First-principles data

Crystal & Space group & Method & Excess enthalpy over a mechanical mixture of R3m BiInS$_{3}$ and R3m BiInTe$_{3}$ [meV atom⁻¹] \\
\hline
monoclinic Bi$_{2}$In$_{2}$Te$_{5}$S & Pm & r²SCAN+D3(BJ) & 14.83 \\